Simulation summary

C, sheet, two layers, parallel, C over C
functional: LDA
work function: 4.65 eV

tantalum disulfide (TaS₂), two-dimensional crystal, two layers, parallel, S over S
functional: GGA-PBE
work function: 5.08 eV